formula & space group & system & method & remark & result & experiment \\
\hline
rhombohedral Ca2NCl & R-3m & - & HSE06@PBE & - & calculated energy gap 3.69 eV & - \\
cubic Co & Im-3m & - & DFT (LDA) & - & total magnetic moment per atom 1.61 μ_B/atom & saturation moment per atom 1.41 μB (bcc) \\
monoclinic As2S3 & C2/m & - & HSE06@PBE & - & calculated energy gap 1.34 eV & As2S3 (amorphous): optical gap 2.4 eV (298 K, Tauc gap, approximate, optical absorption) \\
monoclinic Hg2ZnTe3 & C2 & +1% strain applied along the [100] axis & DFT-HSE06 & - & calculated energy gap 1.26 eV & - \\
trigonal TiMoS3Te & P3m1 & at the lattice parameters of ZrMoS3Te & PBE+D3(BJ) & - & nearest-neighbor distance averaged over all atoms 2.479 Å; average distance from the Ti site to its 3 nearest neighbors 2.373 Å & - \\
tetragonal NiGa2O4 & I4/mmm & - & DFT-r2SCAN & - & total magnetic moment per atom 0.24 μ_B/atom & - \\
NiB & Pnma & - & DFT-PBE & doubtful & mass per unit volume 7.106 g/cm³ & NiB (CrB type, Cmcm): density 7.13 g/cm³ \\
rhombohedral Sb2SSeTe & R3m & - & PBE+D3(BJ) & doubtful & ⟨ε∞⟩ 32.24; direction-averaged n(0) 5.678 & - \\
Sr2ZrNbO6 & P4/mmm & started as P4/mmm & SCAN & doubtful: it includes the strain energy of another functional's geometry & ΔEf -3.38 eV per atom & - \\
orthorhombic BaPbPI & Pmm2 & - & DFT-r2SCAN & - & cell volume per atom 47.9 Å³/atom & - \\
monoclinic PbSn9 & C2 & - & PBE+D3(BJ) & - & calculated energy gap 0.00 eV & - \\
In4SbP3 & P-43m & +0.8% biaxial strain in the (001) plane & PET-OMat-S (machine-learned potential) & without LO-TO splitting & maximum zone-center phonon frequency (no LO-TO splitting) 280 cm-1 & - \\